First-principles data

[r²SCAN+rVV10] orthorhombic strontium palladium antimonide (SrPdSb3) in Pbcm, no. 57: Sr 4d partial density of states at the Fermi level per eV per Sr atom = 0.33, Pd 4d partial density of states at the Fermi level per eV per Pd atom = 0.32, Sb 5s partial density of states at the Fermi level per eV per Sb atom = 0.052, Sb 5p partial density of states at the Fermi level per eV per Sb atom = 0.44